Simulation summary

Calculations on a Zr_Hf^× center in HfO8Zr3 (No. 121) (48 atoms per supercell, pure elements as reference) with MACE-MPA-0 (machine-learned potential) yield a defect formation energy of 0.60 eV. Calculations on a neutral O vacancy (next to 2 In and 1 Sb) in MoIn2SbO8 (Cmmm) (24-atom cell) with HSE06 hybrid DFT (remark: not the ground state) yield a theoretical gap between filled and empty levels of 1.066 eV, a net spin moment of the cell of 2 μB and a largest spin moment on one atom of 0.571 μB. With r2SCAN meta-GGA, we obtain for a neutral Pt-on-Cu antisite in Pt2CuZn (I4/mmm) (32-atom cell) a density of states within about 0.4 eV of the Fermi level of 0.445 states/eV per atom. Calculations on a Cd_Ga center in Cr3GaN (No. 166) (1 in every 7 substituted) with r2SCAN+SOC yield a substitution energy of 1.38 eV.